Computed values

Hf<sub>2</sub>NbTe<sub>6</sub> in C2/m by optB88-vdW -> ΔE<sub>f</sub> -0.79 eV per atom
Ta<sub>3</sub>VMn<sub>2</sub>Os<sub>2</sub> in I4mm by GGA-PBEsol -> ΔE<sub>f</sub> -0.26 eV per atom